{"compound": "HCOOH on an otherwise clean Ti(0001) surface", "system": "intact molecule, surface coverage 0.84 nm^-2", "method": "rev-vdW-DF2", "remark": "the program warned about an electronic state; at best metastable, as a reacted form is lower in r2SCAN+rVV10", "shortest bond from adsorbate O to surface Ti [Å]": 2.06}
{"compound": "hydroxylated (101) face of α-cristobalite SiO2 with 4.9 OH nm⁻² present as single silanols", "system": "band of the Mo-O stretch of O bonded to Mo (one mode per cell) at the reacting site after the step O-MoOCl3* + H2O → O-MoOCl2(OH)* + HCl (earlier: MoOCl4 binds at O-H and loses Cl as HCl), lateral cell size 1.6 nm²", "method": "r2SCAN+rVV10", "remark": "not checked against measurements; the product may have lower forms", "infrared intensity (per cell, field normal to the surface) [km/mol]": 17}
{"compound": "MoF5* on Si-terminated tetragonal MoSi2(112) with Cl* preadsorbed at 6.5 nm⁻²", "system": "simulation cell of 1.24 nm² in the surface plane", "method": "RPBE//rev-vdW-DF2", "remark": "the same calculation in rev-vdW-DF2 missed its lab check on clean surfaces; the surface itself rearranges; the layer rearranges into a higher form than its reference, and a lower one may exist; may include a further rebuilding of the surface; it binds differently on the clean surface", "change in adsorption energy from the clean surface (positive if weaker) [eV]": 1.67}
{"compound": "GaN(10-10), initially unterminated, after 1.0 N/nm² were exchanged for 3 Br each", "system": "lateral cell area of 0.99 nm²", "method": "r2SCAN+rVV10", "remark": "from a provisional projection", "mean ICOHP of the intact back bonds to N before the modification (surface Ga bonded to 1 Br of the added atoms) [eV]": -5.96, "mean ICOHP of the intact back bonds to N after the modification (surface Ga bonded to 1 Br of the added atoms) [eV]": -5.65}
{"compound": "Rh(hfac)(CO)2* → Rh(hfac)(CO)* + CO* step on a rhodium(211) surface precovered with 4.5 silicon atoms per nm²", "system": "1.78 nm² cell, hfac: hexafluoroacetylacetonate", "method": "optB88-vdW//rev-vdW-DF2", "remark": "the same calculation in rev-vdW-DF2 missed its lab check on clean surfaces' barriers; DFT didn't follow the whole path; it binds differently on the clean surface", "energy of the transition state less that on the clean surface, both relative to the gas [eV]": 0.64}
{"compound": "single adsorbed Al atom on Al(111) surface-alloyed with Pd to 25% of the top layer", "method": "PBEsol", "remark": "not checked against measurements; the added element's arrangement is assumed", "hopping diffusion barrier in the easiest direction [eV]": 0.779, "barrier for exchange with a surface atom [eV]": 0.288}
{"compound": "intermediate for Sn-O bond breaking in SnO2 wet etching by aqueous F⁻ (cluster model Sn(OH)3-OSn(OH)3)", "system": "6 further explicit waters, etchant at 1 mol/L, a path on which the metal first binds the new group; at this point: with the bond whole and a new group other than water on the metal", "method": "ωB97M-V/SMD//B3LYP-D4", "Sn-O Wiberg bond order (bond to the leaving group)": 0.42, "intrinsic atomic orbital charge on the central Sn [e]": 1.97, "intrinsic atomic orbital charge on the leaving O [e]": -0.86, "Sn-F Wiberg bond order (new bond)": 0.42}
{"compound": "amorphous HfO2 with 6.7 F per nm²", "system": "surface F atom (bonded to Hf; 1.8 Å below the adsorbate-free surface's top heavy atom) beside intact adsorbed EtSH, coverage 0.84 per nm²", "method": "PBEsol ΔSCF on r2SCAN+rVV10 geometries", "remark": "its lab check passed, but had no case like this; one small patch, and a learned potential made the glass; the surface is metastable, as it has a lower form", "core-level F 1s binding energy (from the vacuum level of the adsorbate-free surface, calibrated to one measured line) [eV]": 690.26}
{"compound": "Ru", "space_group": "#194", "system": "substitutional-interstitial Mg-C pair (Mg on the Ru site), supercell of 96 sites, pair distance 4.51 Å, 1 shared host neighbour, C with 6 neighbouring Ru", "method": "r2SCAN", "change in the relaxation volume on pairing [Å³]": -0.3, "largest displacement of a host atom [Å]": 0.12, "Bader charge of Mg [e]": 1.53, "shortest Mg-Ru distance [Å]": 2.62, "displacement of Mg off the lattice site [Å]": 0.06, "Bader charge of C [e]": -0.82}
{"compound": "C", "space_group": "Fd-3m", "system": "interstitial N at the Lomer edge dislocation, Burgers vector 1/2⟨110⟩, line along ⟨110⟩, glide plane (001), core structure: 5/7 ring, one defect per 10.1 Å of line", "method": "r2SCAN", "remark": "this method missed its lab check in Si; the crystal between the cell's cores is strongly sheared", "binding energy to the dislocation (positive if they attract, Fermi level at mid-gap, charge -1 at the core and 0 in the bulk) [eV]": 7.37, "binding energy to the dislocation (positive if they attract, charge 0) [eV]": 6.79, "binding energy to the dislocation (positive if they attract, charge -1) [eV]": 8.65}
{"compound": "low-density a-InGaZnO4 model with ρ = 5.53 g·cm⁻³", "system": "O atom (bonded to 1 Ga and 2 Zn; 2.76 Å from the defect) at two interstitial H from a split H2 (charge 0; as one H on metal and a hydroxyl; the metals nearest to either H are Zn at 1.7 Å, Zn at 1.7 Å, Zn at 2.3 Å, Ga at 2.4 Å and Ga at 2.6 Å)", "method": "LAK on r2SCAN geometries", "remark": "such values missed their lab check; a learned potential made the glass", "quadrupole coupling C_Q of ¹⁷O [MHz]": 4.45}
{"compound": "In-Ga-Zn oxide (amorphous, 5:1:6 metal atomic ratio)", "system": "In atom (bonded to 5 O; 4.00 Å from the defect) at an O vacancy with one H 2.5 Å away (charge -1; as H on metal; the missing O was bonded to 3 In; the metals nearest to the vacant site are In at 1.9 Å, In at 2.2 Å, In at 2.4 Å, In at 2.5 Å and Ga at 3.6 Å)", "method": "r2SCAN", "remark": "not checked against measurements; a learned potential made the glass; it may ionize in a larger cell; metals trap two of the electrons, and in HSE06 such forms are almost never as stable as charge +1; includes a lasting rearrangement of the glass; without the cell's charged background, about 0.2 eV higher per unit of positive charge; with the core hole its sign may differ", "initial-state In 1s binding-energy shift (relative to its element's mean in the defect-free film) [eV]": 0.59, "initial-state In 1s binding-energy shift (relative to the same atom without the defect) [eV]": 0.08}